Computed values

| Compound | Space group | Case | Method | Remark | Result |
|---|---|---|---|---|---|
| reaction MoCp(CO)2(NO)* → MoCp(CO)(NO)* + CO* on Mo(111) | - | - | rev-vdW-DF2 | this method missed its lab check; an adsorbate's ring lies on the surface, and has nearly left its metal; it probably has a faster way to split | forward activation barrier from the adsorbed reactant 0.13 eV |
| reaction HI* → H* + I* on Ru(0001) precovered with 1.9 (Cp) per nm² | - | lateral cell area: 1.59 nm² | rev-vdW-DF2 | not checked against measurements | reaction energy at infinite separation of the adsorbed species -2.28 eV |
| a-In-Zn-O (cation ratio In:Zn = 1:3) | - | O atom (bonded to 4 Zn; 2.88 Å from the defect) at interstitial H (charge +1; as a hydroxyl; nearest metals Zn at 2.4 Å, Zn at 2.4 Å, Zn at 2.6 Å, In at 2.6 Å and In at 2.9 Å) | DFT-r2SCAN | such values missed their lab check; a learned potential made the glass | C_Q (e²qQ/h) of ¹⁷O 2.69 MHz; asymmetry parameter of the nuclear quadrupole interaction 0.48 |
| cubic MgZn₃Se₄ | P4̄3m | vanadium-for-Mg substitution, ordered phase of the alloy | DD-RSH-CAM | this method missed its lab check on levels | emission FWHM at room temperature for electron capture in charge state +1 0.39 eV |
| bare Ir(111) slab | - | N atom (in C2H6N; bonded to 2 C, and to 2 Ir of the surface) of the adsorbed product of the step Ti(NMe2)4 → Ti(NMe2)3* + NMe2*, adsorbed at an areal density of 0.98/nm² | RPBE ΔSCF on r2SCAN+rVV10 geometries | not checked against measurements; the product may have lower forms | N 1s binding energy shift with respect to N bound to 2 C and one Ti in gas-phase TDMAT (work function of the adsorbate-free surface added) 1.31 eV |
| out-diffusion of Cl toward the Al-terminated γ-TiAl(110) surface | - | indices of the four-atom cell, 1.5 Cl atoms/nm², from its most stable site 2.15 to 5 Å deep to that up to 2.15 Å deep | rev-vdW-DF2 + harmonic transition-state theory | not checked against measurements; metastable, as a structure with a displaced host atom lies lower; the saddle leads to a state with a displaced host atom | log₁₀[k(200 °C)/s⁻¹] -3.1; log₁₀[k(300 °C)/s⁻¹] -0.3; log₁₀[k(400 °C)/s⁻¹] 1.7 |
| In-Ga-Zn oxide (amorphous, 1:3:6 metal atomic ratio) | - | H atom (of a hydroxyl; nearest O at 0.971 and 2.50 Å; its O has Zn at 1.99 Å (which has 4 O), Zn at 2.01 Å (4 O), Zn at 2.04 Å (4 O)) at interstitial H (charge +1; as a hydroxyl; nearest metals Zn at 2.5 Å, Zn at 2.5 Å, Zn at 2.6 Å, Ga at 3.1 Å and In at 3.6 Å) | HSE06 on r2SCAN geometries | such values missed their lab check, which had only other elements; a learned potential made the glass; includes a lasting rearrangement of the glass | NQCC C_Q for ²H 0.284 MHz; asymmetry parameter of the nuclear quadrupole interaction 0.03 |
| 3C-SiC | F-43m | Ti on C's site, charge +1, 1 unpaired electron, Ti relaxed off the site, like an interstitial beside a vacancy | DFT-PBEsol | from a small supercell, whose images affect the defect strongly; sensitive to a small gap between the defect's levels | Ti self-force constant along the softest principal axis 15.1 eV/Å²; on-site force constant of Ti along the intermediate principal axis 30.7 eV/Å²; on-site spring constant k_max of titanium in the direction of greatest stiffness 30.7 eV/Å² |
| monoclinic ZrO₂ | - | N-for-O substitution next to a Nb-for-Zr substitution, charge +1, spin 1/2, on the O site with 3 Zr at a mean 2.09 Å, about C1 symmetry, nucleus: Zr with 6 O at 2.03 to 2.27 Å and 1 N at 2.25 Å, 2.25 Å from the atom with the most spin | r2SCAN on HSE06 geometries | hardly checked against measurements for such a metal; this charge is never the stable one; the isotropic part is numerically unsure by about 3 MHz; the isotropic part lacks core polarization; in a test radical the isotropic part was over 25% off the all-electron value | ⁹¹Zr isotropic hyperfine coupling constant 9.18 MHz |
| bare cubic TaN(100), distorted | - | Mo atom (bonded to O and 4 Cl, and to N and Ta of the surface) of intact adsorbed MoOCl4, coverage 0.65 per nm² | r2SCAN ΔSCF on r2SCAN+rVV10 geometries | not checked against measurements; the thin slab distorts; the surface is metastable, as it has a lower form; partly dissociated, with a bond stretched by over 18%; the slab is probably too thin, so it may be 0.4 eV off; at best metastable, as a reacted form is lower; less sure for a transition metal in a compound | ΔBE(Mo 3d5/2) vs. Mo bonded to O and 4 Cl in MoOCl₄(g) (adsorbate-free surface work function added) -8.40 eV; initial-state part of the Mo 3d5/2 shift (relative to Mo bonded to O and 4 Cl in gaseous MoOCl4, after adding the adsorbate-free surface's work function) -4.99 eV; final-state (screening) part of the Mo 3d5/2 shift (relative to Mo bonded to O and 4 Cl in gaseous MoOCl4, after adding the adsorbate-free surface's work function) -3.41 eV |
| cubic Y2O3 | Ia-3 | F on O's site next to interstitial H, charge -1, spin 1/2, about C1 symmetry, nucleus: O with 4 Y at 2.22 to 2.30 Å, 4.05 Å from the atom with the most spin | DFT-HSE06 | the sign means little, as η is near 1 | C_Q(¹⁷O) 0.85 MHz; nuclear quadrupole coupling asymmetry η 0.95 |
| gaseous BMe(NEtMe) | - | name: (ethylmethylamido)(methyl)boron | binary-encounter-Bethe (BEB) theory on Hartree-Fock orbitals with an ωB97M-V threshold | this method missed its lab check | peak value of the total electron ionisation cross-section Q_ion 15.2 Å² |
| hydroxylated monoclinic HfO₂(1̄11) surface (2.3 terminal OH/nm², 2.3 bridging OH/nm²) | - | adsorbed product of the step Fe(CO)5 → Fe(CO)4* + CO, adsorbed at an areal density of 0.76/nm² | r2SCAN on r2SCAN+rVV10 geometries | the product may have lower forms | change in vacuum level on adsorption (after minus before) 0.24 eV |
| hexagonal Ti₂AlN | P6₃/mmc | Rh-for-Al substitution | DFT-r2SCAN | not checked against measurements | Rh impurity formation energy, referenced to bulk Rh and bulk Al -0.06 eV |
| substitutional fluorine impurity (F_O) in amorphous In-Ga-Zn-O of composition In:Ga:Zn = 10:1:1 | - | first shell of the O site before the defect is introduced: Ga at 1.84 Å, In at 2.04 and 2.14 Å | DFT-HSE06 | a learned potential made the glass; not checked against measurements; one site in one model | Fermi level, counted upwards from the conduction band minimum, at which the ion takes two electrons and parts into a neutral O vacancy and a distant ion (charge +1) 0.44 eV |
| β-Ga₂O₃(010) without adsorbates | - | reaction NH3 → NH2* + H* (dissociative adsorption), lateral cell area of 1.37 nm² | HSE06-D3(BJ)//r2SCAN+rVV10 | not checked against measurements | E_ads before reaction (negative = bound) -1.95 eV; reaction energy relative to the separated reactants -2.53 eV; energy of reaction from isolated reactants to product, at the best site identified -2.85 eV |
| a-In-Ga-O (cation ratio In:Ga = 1:2) | - | Ga atom (bonded to 5 O; 3.10 Å from the defect) at interstitial H (charge -1; as a hydroxyl; nearest metals Ga at 2.4 Å, In at 2.8 Å, Ga at 2.9 Å, Ga at 3.1 Å and Ga at 3.4 Å) | DFT-r2SCAN | such values missed their lab check; a learned potential made the glass; metals trap two of the electrons, and in HSE06 such forms are almost never as stable as charge +1 | ⁷¹Ga quadrupolar coupling constant C_Q 15.7 MHz; asymmetry parameter of the nuclear quadrupole interaction 0.50 |
| gaseous GaH3(NCMe) | - | name: (acetonitrile)trihydridogallium | binary-encounter-Bethe (BEB) theory on Hartree-Fock orbitals with an ωB97M-V threshold | this method missed its lab check | peak value of the total electron ionisation cross-section Q_ion 10.3 Å² |
| MoF₆* + H* → MoF₅* + HF* step on Si-terminated Mo₃Si(110) bearing a H precoverage of 14.8 atoms per nm² | - | lateral cell area: 1.35 nm² | harmonic transition-state theory on optB88-vdW//rev-vdW-DF2 | the same calculation in rev-vdW-DF2 missed its lab check on clean surfaces' barriers; the layer rearranges into a higher form than its reference, and a lower one may exist; may be too fast, as any rise to the separated fragments isn't counted | base-10 logarithm of the per-site forward rate constant in s⁻¹ at 200 °C and unit coverages -7.8; base-10 logarithm of the per-site forward rate constant in s⁻¹ at 300 °C and unit coverages -4.1; base-10 logarithm of the per-site forward rate constant in s⁻¹ at 400 °C and unit coverages -1.6 |
| α-Al2O3 | R-3c | La on Al's site next to interstitial O, charge +1, spin 1/2, about C1 symmetry, nucleus: Al with 6 O at 1.77 to 1.96 Å, 1.78 Å from the atom with the most spin | r2SCAN on HSE06 geometries | the isotropic part lacks core polarization | isotropic component of the aluminum-27 hyperfine interaction -14.6 MHz; b(²⁷Al) = (A_∥ − A_iso)/2 1.28 MHz |
| intermediate minimum on the potential energy surface for the gas-phase ligand exchange RhCl₃ + Ga(CH₃)₃ → Rh(CH₃)Cl₂ + Ga(CH₃)₂Cl | - | singlet state, old and new bonds both present | ωB97X-D3(BJ) | - | d(Ga–Cl) for the bond formed by the reaction 2.36 Å; Mayer bond index of the Ga-Cl bond that the reaction creates 0.44 |
| otherwise clean InAs(001)-β2(2×4) surface | - | reaction PH3(g) + CH3* → PH2* + CH4(g) (exchange with a surface group; the molecule's H atom bonds to the surface group's C atom, and the rest of the molecule stays on the surface) at a surface In atom at the trench's edge, neighbouring As site occupied by H, cell area 2.96 nm² | r2SCAN+rVV10 | - | zero-point energy correction to the activation energy from the adsorbed state -0.09 eV; zero-point correction to E_TS, with the separated reactants as the zero of energy -0.02 eV; zero-point vibrational contribution to ΔE_ads in the pre-reaction state 0.07 eV; ΔZPE of reaction (separated reactants → separated products) 0.07 eV |
| a-Ga-Zn-O (cation ratio Ga:Zn = 1:2) | - | O atom (bonded to 1 Ga and 3 Zn; to 1 Ga and 2 Zn without the defect; 3.34 Å from the defect) at an O vacancy (charge 0; the missing O was bonded to 1 Ga and 3 Zn; nearest metals Zn at 1.7 Å, Zn at 1.8 Å, Zn at 1.9 Å, Ga at 3.0 Å and Zn at 3.2 Å) | DFT-r2SCAN | not checked against measurements; a learned potential made the glass; includes a lasting rearrangement of the glass; with the core hole its sign may differ | initial-state O 1s binding energy relative to the average for oxygen in the defect-free film -0.30 eV; ΔE_B(O 1s, initial state) with respect to the same site in the defect-free cell -0.01 eV |
| cubic Sc₂O₃ | Ia3̄ | Cu interstitial migration, path: the lowest for long-range travel, charge +2 | DFT-PBEsol | a rival form or path lies close; the supercell may bias an open shell's anisotropy; not checked against measurements | lowest eigenvalue of the saddle-point elastic dipole tensor relative to the orientation-averaged ground state (positive for lattice expansion) -5.0 eV; middle eigenvalue of ΔP = P_saddle − ⟨P_ground state⟩, with ⟨ ⟩ the average over orientations (positive for lattice expansion) 3.5 eV; ΔP_max, largest principal elastic dipole of the transition state after subtracting the orientation-averaged ground-state dipole (positive for dilatation of the crystal) 7.2 eV |